| Crystal | Symmetry | System | Theory | Remark | Result | measured |
|---|---|---|---|---|---|---|
| MgCa5 | P4/mmm | - | r²SCAN | - | lattice constant a 4.013 Å; lattice constant c 14.66 Å; density 1.580 g/cm³; mean distance to the nearest neighbour 3.674 Å; shortest distance between two atoms 3.432 Å | - |
| Y2RuAgC | P4/mmm | Cu substituting for Ag, 1 in 6 | r²SCAN | - | lattice constant a 4.978 Å; lattice constant c 3.868 Å; mean distance from the doped site to its 22 nearest neighbours 3.586 Å; change in volume per atom -0.532 % | - |
| ordered TlBr0.8I0.2 | I4/mmm | - | r²SCAN | - | lattice constant a 4.788 Å; lattice constant c 33.75 Å; density 6.303 g/cm³; mean distance to the nearest neighbour 3.337 Å; shortest distance between two atoms 3.312 Å | - |
| NaHF2 | Pnnm | - | HSE06 | - | lattice constant a 4.728 Å; lattice constant b 5.565 Å; lattice constant c 3.431 Å; density 2.281 g/cm³; mean distance to the nearest neighbour 1.432 Å; shortest distance between two atoms 1.134 Å | NaHF2 (R-3m): density 2.14 g/cm³ |
| Cr | Im-3m | - | PBEsol | - | lattice constant a 2.814 Å; density 7.748 g/cm³; mean distance to the nearest neighbour 2.437 Å; shortest distance between two atoms 2.437 Å | a = 2.884 Å (293 K), density 7.19 g/cm³ (bcc, 293 K) |
| Pd3Pt4Ir | C2/m | point defect Au(Pd) (next to 4 Pd and 8 Pt), on 1 of 12 sublattice sites | r²SCAN | - | lattice constant a 5.527 Å; lattice constant b 5.522 Å; lattice constant c 8.358 Å; mean distance from the doped site to its 12 nearest neighbours 2.806 Å; change in volume per atom 0.533 % | - |
| Pt3FeY2Ge4 | P-4m2 | point defect Ir(Pt) (4-fold site), on 1 of 12 sublattice sites | r²SCAN | - | lattice constant a 4.127 Å; lattice constant c 10.40 Å; mean distance from the doped site to its 4 nearest neighbours 2.411 Å; change in volume per atom -0.143 % | - |
| Sn2Rh3Y | P6mm | point defect Sb(Sn), on 1 of 12 sublattice sites | r²SCAN | - | lattice constant a 5.684 Å; lattice constant c 4.211 Å; mean distance from the doped site to its 6 nearest neighbours 2.643 Å; change in volume per atom -0.051 % | - |
| IrRhCoAl3 | P4mm | - | r²SCAN | - | lattice constant a 2.949 Å; lattice constant c 8.759 Å; density 9.483 g/cm³; mean distance to the nearest neighbour 2.526 Å; shortest distance between two atoms 2.481 Å | - |
| In4MnMgS8 | R3m | - | r²SCAN | not the ground state | lattice constant a 7.652 Å; lattice constant c 18.53 Å | - |
| Ga2ZnAu2 | P63/mmc | - | r²SCAN | - | lattice constant a 4.042 Å; lattice constant c 13.13 Å | - |
| Zn7Nb6 | R-3m | point defect Ta(Nb) (15-fold site), on 1 of 24 sublattice sites | r²SCAN | - | lattice constant a 5.047 Å; lattice constant c 27.28 Å; mean distance from the doped site to its 15 nearest neighbours 2.998 Å; change in volume per atom -0.065 % | - |
| Fe2PtNi6 | C2/m | - | PBEsol | - | lattice constant a 7.953 Å; lattice constant b 3.542 Å; lattice constant c 7.532 Å; density 10.89 g/cm³; mean distance to the nearest neighbour 2.446 Å; β of the conventional cell 108.6 ° | - |
| Pd2Ta | Immm | point defect Ag(Ta), on 1 of 9 sublattice sites | r²SCAN | - | lattice constant a 2.898 Å; lattice constant b 3.802 Å; lattice constant c 8.468 Å; mean distance from the doped site to its 12 nearest neighbours 2.813 Å; change in volume per atom 0.104 % | - |
| In3Ga4AlSb8 | Pm | - | r²SCAN | - | lattice constant a 7.718 Å; lattice constant b 4.450 Å; lattice constant c 14.77 Å | - |
| InAl5P3Sb3 | P3m1 | Cd substituting for In, 1 in 4 | r²SCAN | - | lattice constant a 4.128 Å; lattice constant c 20.68 Å; mean distance from the doped site to its 4 nearest neighbours 2.675 Å; change in volume per atom -0.591 % | - |
| Hf3TiN4 | P4/mmm | C substituting for N (next to 2 Hf and 4 Ti), 1 in 16 | r²SCAN | - | lattice constant a 3.164 Å; lattice constant c 8.963 Å; mean distance from the doped site to its 6 nearest neighbours 2.152 Å; change in volume per atom 0.472 % | - |
| Ba4Au3 | - | (10-11) film, about 9 Å thick | PBEsol | - | lattice constant a 5.518 Å; lattice constant b 18.50 Å; mean distance to the nearest neighbour 3.200 Å; height between the outermost atoms 8.274 Å | - |
| Zr2Ni2Ge3 | Cmcm | - | r²SCAN | - | lattice constant a 3.946 Å; lattice constant b 17.03 Å; lattice constant c 6.555 Å; density 7.807 g/cm³; mean distance to the nearest neighbour 2.463 Å; shortest distance between two atoms 2.313 Å | - |
| CrMoW | - | slab cut parallel to the (100) plane, ~9 Å thick, indexed on the ordered crystal's axes | PBEsol | - | lattice constant a 3.049 Å; lattice constant b 9.132 Å; mean distance to the nearest neighbour 2.516 Å; height between the outermost atoms 7.497 Å | - |
| NiZrHf2 | P4/mmm | - | r²SCAN | - | lattice constant a 3.190 Å; lattice constant c 7.488 Å; density 11.05 g/cm³; mean distance to the nearest neighbour 2.846 Å; shortest distance between two atoms 2.751 Å | - |
| ZrNa2F6 | P-31m | - | r²SCAN | - | lattice constant a 5.459 Å; lattice constant c 4.815 Å | - |
| HfSeTe | I-4m2 | point defect Cl(Se), on 1 of 8 sublattice sites | r²SCAN | - | lattice constant a 7.915 Å; lattice constant c 11.16 Å; mean distance from the doped site to its 3 nearest neighbours 2.723 Å; change in volume per atom -1.084 % | - |
| PtCaSb | Pnma | point defect As(Sb), x_As = 25% | r²SCAN | - | lattice constant a 7.324 Å; lattice constant b 4.534 Å; lattice constant c 7.834 Å; mean distance from the doped site to its 4 nearest neighbours 2.654 Å; change in volume per atom -2.961 % | - |
| Ca4O3F2 | C2/m | point defect Cl(O) (6-fold site), on 1 of 9 sublattice sites | HSE06 | - | lattice constant a 11.77 Å; lattice constant b 3.411 Å; lattice constant c 8.862 Å; mean distance from the doped site to its 6 nearest neighbours 2.761 Å; change in volume per atom 4.938 % | - |
| InNaK2Br4 | P2/m | - | r²SCAN | - | lattice constant a 7.867 Å; lattice constant b 4.569 Å; lattice constant c 8.024 Å | - |
| Al3B5N5P3 | Cm | - | r2SCAN+D3(BJ) | - | lattice constant a 22.80 Å; lattice constant b 3.018 Å; lattice constant c 5.064 Å | - |
| Co2IrRu2 | R3m | point defect Au(Co) (next to 6 Co and 6 Ru), x_Au = 7.14% | PBEsol | - | lattice constant a 2.629 Å; lattice constant c 31.59 Å; mean distance from the doped site to its 12 nearest neighbours 2.692 Å; change in volume per atom 1.493 % | - |
| Cr3Ti2Zr2N7 | R3m | point defect C(N) (site 1 of 7), x_C = 14.3% | r²SCAN | - | lattice constant a 3.077 Å; lattice constant c 51.79 Å; mean distance from the doped site to its 6 nearest neighbours 2.154 Å; change in volume per atom 1.160 % | - |
| Al7Au2Y3 | R-3m | - | r²SCAN | - | lattice constant a 5.537 Å; lattice constant c 26.07 Å | - |
| Rh3W | P63/mmc | point defect Nb(Rh), on 1 of 18 sublattice sites | r²SCAN | - | lattice constant a 5.478 Å; lattice constant c 4.374 Å; mean distance from the doped site to its 12 nearest neighbours 2.739 Å; change in volume per atom 1.321 % | - |
| SnSi3CGe3 | Amm2 | - | PBEsol | - | lattice constant a 3.653 Å; lattice constant b 8.222 Å; lattice constant c 9.800 Å; density 4.883 g/cm³; mean distance to the nearest neighbour 2.228 Å; shortest distance between two atoms 1.924 Å | - |